According to DFT-r2SCAN, Zn diffusion along the coincidence interface of Cu(111) with bcc Ta(110) (CSL-type match of 14:10 surface cells, in-plane rotation 10.2°, Ta strain 3.1% and -2.7%) (remark: this method missed its lab check; an idealized interface) has a migration barrier of the Zn_Cu–V_Cu complex in the [-101] direction of 1.21 eV and a migration barrier of the Zn_Cu–V_Cu complex in the [1-21] direction of 1.21 eV.